Calculated properties

scission of surface-bound Ru(CO)$_3$ into surface-bound Ru(CO)$_2$ and CO on the Al/Ru termination of RuAl(110) / harmonic transition-state theory on optB88-vdW//rev-vdW-DF2 (remark: the same calculation in rev-vdW-DF2 missed its lab check on barriers) / log10 of the forward rate constant in s⁻¹ (200 °C): 12.2 / log10 of the forward rate constant in s⁻¹ (300 °C): 12.3 / log10 of the forward rate constant in s⁻¹ (400 °C): 12.4 / log10 of the backward rate constant in s⁻¹ (300 °C, per site at unit coverages): 9.3
rearranged form of amorphous Al2O3 with OH, then modified (added HCl: 3.6 per nm²), recoil ejection of Cl from the surface, kick along the outward normal to the Cl atom, which has no covalent bonds to the surface and is outermost, 1.11 nm² cell at 0 K, one trajectory after a recoil of 6.957 eV / r²SCAN molecular dynamics (remark: a learned potential made the glass) / kinetic energy of the Cl along the normal (at 8.68 fs): 6.60 eV / kinetic energy of the Cl along the normal (at 17.68 fs): 5.93 eV / kinetic energy of the Cl along the normal (at 26.68 fs): 5.26 eV / kinetic energy of the Cl along the normal (at 35.68 fs): 4.67 eV / kinetic energy of the Cl along the normal (at 46.18 fs): 4.07 eV / kinetic energy of the Cl along the normal (at 56.68 fs): 3.55 eV
gas-phase reaction Zn(C2H5)2 → ZnH(C2H5) + C2H4 / transition-state theory on CCSD(T)//PBE0-D3(BJ) with Lindemann falloff (remark: the same calculation in ωB97M-V missed its lab check on main-group rates) / log10 of the rate constant in s⁻¹ (300 °C, in 100 Pa of N2): -4.7
ligand redistribution MoO$_2$I$_2$(g) + TiCl$_4$(g) → MoO$_2$ClI(g) + TiCl$_3$I(g) / CCSD(T)//ωB97X-D3(BJ) (remark: not checked against measurements) / reaction enthalpy at 298 K: 11.8 kJ/mol